- Ti2Rh4Ni2B(101) surface [I4/mmm, No. 139], 4.4 Å film: HSE06 (remark: doubtful: it includes the strain energy of another functional's geometry) surface energy 2.31 J/m²